Simulation summary

r2SCAN+rVV10 gives K2CuP (Cmcm, no. 63) an average Bader charge of K of 0.74 e, an average Bader charge of Cu of -0.11 e and an average Bader charge of P of -1.36 e.
r2SCAN predicts that LaNiPO (P4/nmm) has an electron occupation of the 5d subshell per lanthanum atom of 1.4, a band center ε_5d − E_F of occupied La states of -4.14 eV, an electron occupation of the 4f subshell per lanthanum atom of 0.2, a band center ε_4f − E_F of occupied La states of -3.29 eV, an electron occupation of the 3d subshell per nickel atom of 8.8 and a band center ε_3d − E_F of occupied Ni states of -2.54 eV.
r2SCAN predicts that BaIr2Cu (R3m) has an ε_2^inter(0.5 eV) of 25, an ε_2^inter(0.75 eV) of 13, an ε_2^inter(1 eV) of 9.6, an ε_2^inter(1.25 eV) of 12, an ε_2^inter(1.5 eV) of 12 and an ε_2^inter(2 eV) of 13.
r2SCAN predicts that CdZn4Se4S (Imm2, no. 44) has an EFG V_zz (Cd) of -2.01 ×10²¹ V/m², a η_Q(Cd) of 0.51, an EFG V_zz (S) of 1.43 ×10²¹ V/m², a η_Q(S) of 0.73, a magnitude of e²qQ/h at the S site of 2.40 MHz and a highest-frequency S NQR line of 1.30 MHz.
r2SCAN+rVV10 predicts that NdSmGeBr2 (P3m1, no. 156) has a density-of-states mass of conduction electrons of 0.98 mₑ, a N_c at 300 K of 2.4e+19 cm^-3, an energy distance from the lowest conduction band to the next of 2.43 eV, a valence-band hole effective mass of 1.2 mₑ, a hole DOS effective mass of 2.4 mₑ and a N_v at 300 K of 9.5e+19 cm^-3.
r2SCAN+rVV10 predicts that K5AuO2Se (P4/mmm) has a ∂E_g/∂p of -27.0 meV/GPa, a computed derivative of the band gap with respect to ln V of 0.76 eV, a computed hydrostatic deformation potential of the lowest direct gap (dE/d ln V) of 0.59 eV and a bulk modulus (K) of 28.2 GPa.
r2SCAN gives ordered PdIn0.5Ga0.5 (P21, no. 4) a ΔH_f of -0.58 eV/atom.
r2SCAN gives ScHf2AlC (P4/mmm, no. 123) a ħω_p (intraband, unscreened) of 3.94 eV, a lowest plasmon excitation energy of 16.35 eV, an onset of interband transitions of 0.60 eV, a solar energy absorption of an opaque layer of 53 %, a fraction of daylight transmitted by a 10-nm-thick film of 19 % and a hyperbolic spectral bandwidth Δ(ħω) of 0.00 eV.